Calculated properties

According to HISS, V_O near the interfaces of SiO2 on polar-terminated GaN (depth 2.7 Å in a-SiO2 from interface 2 with the N face (000-1) of GaN, site with 2 Si neighbours) (remark: one site in one model; not converged with the cell's size; the same calculation in HSE06 missed its lab check) has a trap energy E_T − E_V for the +2/0 transition, with respect to the GaN valence band of 3.65 eV.
According to r2SCAN, V_O near the Al2O3/GaN(0001) interface (depth 4.7 Å in a-Al2O3 from interface 2 with the N face (000-1) of GaN, site with 3 Al neighbours) (remark: one site in one model; one charge is only metastable; the same calculation in HSE06 missed its lab check) has a trap energy E_T − E_V for the +1/0 transition, with respect to the GaN valence band of 2.37 eV.
At the HSE06 level, interstitial H near the interface of Si3N4 on the polar faces of GaN (1.8 Å into the amorphous Si3N4 from interface 2, the N face, (000-1), of GaN against Si3N4, bonded to 1 N at charge +1, bonded to 1 Si at charge -1) (remark: one site in one model; one charge is only metastable; its depth differs with its charge; this method missed its lab check) shows a trap energy E_T − E_V for the +1/-1 transition, with respect to the GaN valence band of 3.40 eV, a depth of the (+1/-1) level below the GaN conduction band minimum of -0.19 eV, a defect level (+1/-1) above E_V of a-Si3N4 of 3.06 eV and a trap depth below the conduction band of amorphous Si3N4, +1/-1 transition of 1.38 eV.